PBEsol ΔSCF on r2SCAN+rVV10 geometries predicts that a Si atom (in C3H9Si; bonded to 3 C, and to Si of the surface) of reacted SiMe3F (split into C3H9Si (on Si) and F (on Si)) on clean Si(100)-p(2×2) with buckled dimers (adsorbate coverage of 0.85 per nm²) (remark: its lab check passed, but had no case like this; other products may be lower) has a core-level Si 2p3/2 binding energy (from the vacuum level of the adsorbate-free surface, calibrated to one measured line) of 104.82 eV and a core-level Si 2p3/2 binding-energy shift (relative to the substrate's own line) of 0.48 eV.
r2SCAN ΔSCF on r2SCAN+rVV10 geometries gives a Si atom (in a molecule with no bond to the surface; bonded to 3 O and C) of intact adsorbed Si(nPr)(OMe)3 on amorphous SiO₂ bearing 4.1 OH groups per square nanometer (adsorbate coverage of 0.69 per nm²) (remark: its lab check passed, but had no case like this; one small patch, and a learned potential made the glass; the surface is metastable, as it has a lower form) a core-level Si 2p3/2 binding energy (from the vacuum level of the adsorbate-free surface, calibrated to one measured line) of 107.46 eV, a core-level Si 2p3/2 binding-energy shift (relative to the substrate's own line) of -1.40 eV, an initial-state part of the Si 2p3/2 shift (relative to the substrate's own line) of -1.35 eV and a final-state (screening) part of the Si 2p3/2 shift (relative to the substrate's own line) of -0.05 eV.